Simulation summary

With HSE06, we obtain for tetragonal CeEuTe4 [P4mm] a theoretical energy band gap of 0.00 eV.
Calculations on orthorhombic CSe2Y3 [Fddd] with HSE06 yield a theoretical energy band gap of 0.00 eV.
With HSE06, we obtain for monoclinic Bi4PbS7 [Cm] a theoretical energy band gap of 1.49 eV.
With HSE06, we obtain for monoclinic Cl6KLiZn2 [C2/c] a theoretical energy band gap of 5.73 eV.